Simulation summary

- Co1 Te5 [P2/m], at 2 GPa: BEEF-vdW lowest optical phonon at the zone centre (negative if imaginary) -40.91 cm⁻¹
- ordered Sn0.25Si0.75 [P-6m2], +1% uniaxial strain along [0001]: PBEsol lowest optical phonon at the zone centre (negative if imaginary) 47.88 cm⁻¹, mean lattice thermal conductivity at 300 K 32.26 W/(m K), lattice thermal conductivity across the c axis at 300 K 38.56 W/(m K), lattice thermal conductivity along the c axis at 300 K 19.66 W/(m K), mean lattice thermal conductivity at 300 K with a single isotope of each element 35.01 W/(m K)
- Cl1 Se1 Y1 [F-43m]: SevenNet-0+D3(BJ) (machine-learned potential) lowest optical phonon at the zone centre (negative if imaginary) 142.0 cm⁻¹
- Ni1 O2 Sb1 [C222_1], +3% uniaxial strain along [100], other dimensions held: r2SCAN lowest optical phonon at the zone centre (negative if imaginary) -40.00 cm⁻¹
- alpha-lead(II) oxide [P4/nmm], +1.5% uniaxial strain along [001]: r²SCAN+rVV10 lowest optical phonon at the zone centre (negative if imaginary) 85.46 cm⁻¹
- iridium disulfide [P4_2/mnm]: rev-vdW-DF2 lowest optical phonon at the zone centre (negative if imaginary) -113.4 cm⁻¹
- Al1 N2 Ti7 [Fm-3m]: PBEsol lowest optical phonon at the zone centre (negative if imaginary) 97.45 cm⁻¹
- In2GaAsSb2 [P3m1], +1.5% biaxial strain in the (0001) plane, other dimensions held: SG4 lowest optical phonon at the zone centre (negative if imaginary) 25.27 cm⁻¹
- Cd1 In4 P4 Se1 [R3m]: HSE06 lowest optical phonon at the zone centre (negative if imaginary) 34.36 cm⁻¹
- Al1 As3 Ga2 In1 Sb1 [Amm2], +4.5% biaxial strain in the (001) plane, other dimensions held: PBEsol lowest optical phonon at the zone centre (negative if imaginary) 39.78 cm⁻¹
- Br2 Cl1 Na3 [Cmcm]: PBEsol lowest optical phonon at the zone centre (negative if imaginary) 72.93 cm⁻¹, mean electronic relative permittivity 2.817, long-wavelength refractive index (mean over directions) 1.679
- Al2 B2 Ca1 O7 [R32], at 8 GPa: PBEsol lowest optical phonon at the zone centre (negative if imaginary) -86.42 cm⁻¹, mean electronic relative permittivity 2.564, long-wavelength refractive index (mean over directions) 1.601, birefringence (extraordinary less ordinary index) -0.079
- Co1 Ru1 Ta6 [Pm-3]: PET-OMat-S (machine-learned potential) lowest optical phonon at the zone centre (negative if imaginary) 88.74 cm⁻¹
- Ag1 Ge1 Sb1 [F-43m]: PBEsol lowest optical phonon at the zone centre (negative if imaginary) 81.17 cm⁻¹
- Hg5 S1 Se1 Te3 [R3m], +1% uniaxial strain along [0001]: r2SCAN lowest optical phonon at the zone centre (negative if imaginary) 13.72 cm⁻¹
- Al3 Ga2 P2 Sb3 [R3m], at 1.5 GPa: PBEsol lowest optical phonon at the zone centre (negative if imaginary) 34.15 cm⁻¹